Calculated properties

amorphous InGaZnO4 of low density (5.24 g/cm³), Zn atom (bonded to 4 O; 2.78 Å from the defect) at an O vacancy (charge +2; the missing O was bonded to 1 Ga and 3 Zn; nearest metals Zn at 1.8 Å, Ga at 2.0 Å, Zn at 2.8 Å, Zn at 2.8 Å and In at 3.5 Å) by HSE06 on r2SCAN geometries (remark: such values missed their lab check; a learned potential made the glass; includes a lasting rearrangement of the glass) => quadrupole coupling C_Q of ⁶⁷Zn -48.4 MHz